Computed values

We ran r2SCAN+rVV10+SOC on Au substituting for Ag in ZrNi4Ag [F-43m] (1 in 4) and found that its substitution energy E<sub>sub</sub> is -0.73 eV.

We ran HSE on a substitutional phosphorus impurity at the silicon site (P<sub>Si</sub>) (site 4 of 9) in Sn<sub>2</sub>GeSi<sub>9</sub> [Pmm2, #25] (substitution level 1/36) (remark: doubtful: it includes the strain energy of another functional's geometry) and found that its substitution energy E<sub>sub</sub> is 0.47 eV.

When a substitutional sulfur impurity at the oxygen site (S<sub>O</sub>) in LiNbO3-type LiTaO<sub>3</sub> (substitution level 1/24) is calculated with HSE, the substitution energy E<sub>sub</sub> is 4.44 eV.

When Cl substituting for N in zinc-blende GaN [F-43m] (1 in 16) is calculated with GGA-PBEsol (remark: doubtful), the substitution energy E<sub>sub</sub> is 4.12 eV.

We ran GGA-PBEsol on a substitutional hafnium impurity at the zirconium site (Hf<sub>Zr</sub>) (15-fold site) in Zr<sub>3</sub>AlC [Cmcm, #63] (substitution level 1/18) and found that its substitution energy E<sub>sub</sub> is 0.01 eV.

When a substitutional palladium impurity at the platinum site (Pd<sub>Pt</sub>) in Zr<sub>3</sub>Pt<sub>2</sub>AuAl<sub>3</sub> [P31m, #157] (substitution level 1/6) is calculated with r²SCAN, the substitution energy E<sub>sub</sub> is 1.01 eV.

We ran GGA-PBEsol on Sn substituting for In (site 1 of 2) in Au12CuIn3 [P4/mmm] (1 in 6) and found that its substitution energy E<sub>sub</sub> is 0.38 eV.

We ran MACE-MPA-0 (machine-learned potential) on a substitutional phosphorus impurity at the sulfur site (P<sub>S</sub>) in MgHgZn<sub>2</sub>S<sub>4</sub> [I-42m, #121] (substitution level 1/16) and found that its substitution energy E<sub>sub</sub> is 1.61 eV.

We ran DFT-LDA on Ga substituting for Ge in L12 Ni3Ge [Pm-3m] (1 in 8) (remark: doubtful: it includes the strain energy of another functional's geometry) and found that its substitution energy E<sub>sub</sub> is -0.20 eV.

We ran HSE06+D3(BJ) on a substitutional tellurium impurity at the selenium site (Te<sub>Se</sub>) (site 2 of 2) in InSbSe [Cm, #8] (substitution level 1/12) (remark: doubtful: it includes the strain energy of another functional's geometry) and found that its substitution energy E<sub>sub</sub> is 0.53 eV.

We ran r2SCAN+SOC on a substitutional lead impurity at the indium site (Pb<sub>In</sub>) (next to 3 Pd, 2 Pt and 6 Ti) in Ti<sub>2</sub>PtPdIn<sub>2</sub> [P-6m2, #187] (substitution level 1/12) (remark: doubtful: it includes the strain energy of another functional's geometry) and found that its substitution energy E<sub>sub</sub> is 0.80 eV.

When a substitutional gallium impurity at the zinc site (Ga<sub>Zn</sub>) in BaIrNiZn [R3m, #160] (substitution level 1/8) is calculated with GGA-PBEsol, the substitution energy E<sub>sub</sub> is -0.53 eV.

We ran r2SCAN+D3(BJ)-ATM on a substitutional tellurium impurity at the sulfur site (Te<sub>S</sub>) (site 3 of 3) in Cu<sub>2</sub>SiS<sub>3</sub> [Fdd2, #43] (substitution level 1/12) (remark: doubtful: it includes the strain energy of another functional's geometry) and found that its substitution energy E<sub>sub</sub> is 1.28 eV.

When a substitutional tin impurity at the gallium site (Sn<sub>Ga</sub>) in Ag<sub>2</sub>Ga<sub>2</sub>S<sub>3</sub>Te [C2, #5] (substitution level 1/8) is calculated with r2SCAN+rVV10 (remark: doubtful: it includes the strain energy of another functional's geometry), the substitution energy E<sub>sub</sub> is 1.71 eV.

When Li substituting for Mg in Rb2NaMgF6 [Fm-3m] (1 in 4) is calculated with PET-OMAD-S (machine-learned potential), the substitution energy E<sub>sub</sub> is 6.03 eV.

When a substitutional arsenic impurity at the germanium site (As<sub>Ge</sub>) (9-fold site) in Ca<sub>5</sub>Ge<sub>3</sub> [I4/mcm, #140] (substitution level 1/12) is calculated with HSE (remark: doubtful: it includes the strain energy of another functional's geometry), the substitution energy E<sub>sub</sub> is -1.35 eV.